First-principles data

We ran RPBE on interstitial F at the Σ5 (310)[001] symmetric tilt grain boundary in L12 Al3Sc (one solute atom per 1.06 nm²) (remark: not checked against measurements) and found that its energy of the solute at its most stable segregation site minus that at an interstitial site in bulk Al3Sc is -1.30 eV.